Computed values

crystal	space group	case	method	remark	result
rhombohedral Ba₂BiTaO₆	-	ε_[0001] = -1%, uniaxial	optB88-vdW	-	energy relative to the unstrained structure 0.661 meV atom⁻¹; uniaxial stress (+ tensile, − compressive) -1.361 GPa
GaS (gallium monosulfide)	No. 166	biaxial ε∥ = +1.2%, (0001) plane	r2SCAN+rVV10	-	energy relative to the unstrained structure 2.796 meV atom⁻¹; mean in-plane stress (negative in compression) 1.683 GPa
SiO₂ (silicon(IV) oxide)	No. 141	-2.4% strain along [100], no Poisson relaxation	DFT-PBEsol	-	energy relative to the unstrained structure 8.437 meV atom⁻¹; uniaxial stress (+ tensile, − compressive) -13.31 GPa
yttrium scandium nitride (YScN₂)	No. 123	ε_[110] = -0.8%, uniaxial	DFT-PBE	-	energy relative to the unstrained structure 0.896 meV atom⁻¹; uniaxial stress (+ tensile, − compressive) -2.531 GPa
Co9S8	Fm-3m	-3% uniaxial strain along [001]	PET-OMat-S (machine-learned potential)	-	energy relative to the unstrained structure 6.032 meV atom⁻¹; uniaxial stress (+ tensile, − compressive) -4.805 GPa
sphalerite zinc telluride	-	(001)-plane biaxial strain: +2.4%, cell clamped out of plane	PBE+D3(BJ)	-	energy relative to the unstrained structure 10.62 meV atom⁻¹; mean in-plane stress (negative in compression) 2.329 GPa
3R-molybdenum(IV) selenide	No. 160	biaxial ε∥ = -0.5%, (0001) plane	rev-vdW-DF2	-	energy relative to the unstrained structure 0.746 meV atom⁻¹; mean in-plane stress (negative in compression) -1.066 GPa
Zr5Te2Se2	C2/m	-1% biaxial strain in the (100) plane	MACE-MPA-0 (machine-learned potential)	-	energy relative to the unstrained structure 1.556 meV atom⁻¹; mean in-plane stress (negative in compression) -1.030 GPa
Sr4Cd4Pb3Te3	Cm	-3% biaxial strain in the (001) plane	PET-OMAD-S (machine-learned potential)	-	energy relative to the unstrained structure 7.631 meV atom⁻¹; mean in-plane stress (negative in compression) -1.349 GPa
K2TaNbO6	R3m	-2.25% biaxial strain in the (0001) plane	PET-OMat-S (machine-learned potential)	-	energy relative to the unstrained structure 12.27 meV atom⁻¹; mean in-plane stress (negative in compression) -6.807 GPa
rock-salt lead monoselenide	-	biaxial ε∥ = -1%, (001) plane	PBE+rVV10L	-	energy relative to the unstrained structure 2.717 meV atom⁻¹; mean in-plane stress (negative in compression) -1.463 GPa
Ti₂CN	No. 65	+2.4% [001]/[100] shear strain	MACE-MPA-0 (machine-learned potential)	-	energy relative to the unstrained structure 3.653 meV atom⁻¹; shear stress component 4.949 GPa
PtHgO2	P21/c	+2% uniaxial strain along [010], other dimensions held	DFT-PBEsol	-	energy relative to the unstrained structure 1.917 meV atom⁻¹; uniaxial stress (+ tensile, − compressive) 2.436 GPa
ordered GeSe₀.₅Te₀.₅	No. 8	+1.2% [100]/[010] shear strain	SevenNet-l3i5 (machine-learned potential)	doubtful: a label or description may not fit the structure that was computed	energy relative to the unstrained structure 0.091 meV atom⁻¹; shear stress component 0.091 GPa
Al2NP	R3m	-2% uniaxial strain along [1-100]	MACE-MPA-0 (machine-learned potential)	-	energy relative to the unstrained structure 2.250 meV atom⁻¹; uniaxial stress (+ tensile, − compressive) -2.346 GPa
ordered CdS₀.₄Se₀.₂Te₀.₄	No. 160	biaxial ε∥ = -1%, (0001) plane	Stillinger-Weber (force field)	-	energy relative to the unstrained structure 1.641 meV atom⁻¹; mean in-plane stress (negative in compression) -0.941 GPa
ordered InP₀.₅As₀.₅	No. 122	ε_[001] = +1%, uniaxial	GFN1-xTB (tight binding)	-	energy relative to the unstrained structure 0.314 meV atom⁻¹; uniaxial stress (+ tensile, − compressive) 0.369 GPa
ordered ZnSe₀.₈Te₀.₂	No. 119	biaxial ε∥ = -2%, (100) plane	SevenNet-0 (machine-learned potential)	-	energy relative to the unstrained structure 5.791 meV atom⁻¹; mean in-plane stress (negative in compression) -1.888 GPa
As₂O₅ (arsenic anhydride)	No. 43	biaxial ε∥ = -1.2%, (100) plane	DFT (LDA)	-	energy relative to the unstrained structure 0.868 meV atom⁻¹; mean in-plane stress (negative in compression) -0.816 GPa
Ti4MoN5	R-3m	+3% uniaxial strain along [0001]	PET-OMAD-S (machine-learned potential)	-	energy relative to the unstrained structure 6.255 meV atom⁻¹; uniaxial stress (+ tensile, − compressive) 7.378 GPa
Ru7Co	Pmmm	+2.4% biaxial strain in the (001) plane, other dimensions held	SevenNet-l3i5 (machine-learned potential)	-	energy relative to the unstrained structure 31.90 meV atom⁻¹; mean in-plane stress (negative in compression) 14.38 GPa
ScInN2	R-3m	+1.2% uniaxial strain along [1-100]	PET-MAD-S 1.6+D3(BJ) (machine-learned potential)	-	energy relative to the unstrained structure 1.730 meV atom⁻¹; uniaxial stress (+ tensile, − compressive) 3.907 GPa
white tin (elemental tin)	-	(001)-plane biaxial strain: +2%, cell clamped out of plane	PET-OMat-S (machine-learned potential)	-	energy relative to the unstrained structure 8.076 meV atom⁻¹; mean in-plane stress (negative in compression) 2.155 GPa
hexagonal tungstia	No. 191	ε_[112̄0] = +0.5%, uniaxial	MACE-MPA-0 (machine-learned potential)	-	energy relative to the unstrained structure 0.369 meV atom⁻¹; uniaxial stress (+ tensile, − compressive) 1.518 GPa
corundum-type Mg4Ta2O9	P-3c1	+2.4% biaxial strain in the (11-20) plane	MACE-MPA-0 (machine-learned potential)	-	energy relative to the unstrained structure 10.95 meV atom⁻¹; mean in-plane stress (negative in compression) 6.315 GPa
H₄SnN₂F₂	No. 12	+0.75% [001]/[010] shear strain	rev-vdW-DF2	-	energy relative to the unstrained structure 0.006 meV atom⁻¹; shear stress component 0.033 GPa
CdSnP₂ (cadmium tin diphosphide)	No. 160	ε_[11̄00] = -2.4%, uniaxial	PET-MAD-S 1.6 (machine-learned potential)	-	energy relative to the unstrained structure 2.839 meV atom⁻¹; uniaxial stress (+ tensile, − compressive) -1.435 GPa
lead tin telluride (PbSnTe₂)	No. 123	ε_[001] = +0.8%, uniaxial	WC	-	energy relative to the unstrained structure 0.715 meV atom⁻¹; uniaxial stress (+ tensile, − compressive) 0.996 GPa
2H-WSSe	-	biaxial ε∥ = -1%, (0001) plane	PET-OMAD-S+D3(BJ) (machine-learned potential)	-	energy relative to the unstrained structure 3.291 meV atom⁻¹; mean in-plane stress (negative in compression) -3.050 GPa
WGeSi	No. 8	ε_[010] = +2%, uniaxial	MACE-MPA-0 (machine-learned potential)	-	energy relative to the unstrained structure 8.054 meV atom⁻¹; uniaxial stress (+ tensile, − compressive) 8.800 GPa
ordered Hf₀.₄Zr₀.₆O₂	No. 139	biaxial ε∥ = +2%, (001) plane	PET-OMAD-S (machine-learned potential)	-	energy relative to the unstrained structure 15.68 meV atom⁻¹; mean in-plane stress (negative in compression) 11.22 GPa
bismuth telluride (Bi₈Te₉)	No. 166	biaxial ε∥ = -1%, (0001) plane	rVV10	-	energy relative to the unstrained structure 1.353 meV atom⁻¹; mean in-plane stress (negative in compression) -0.608 GPa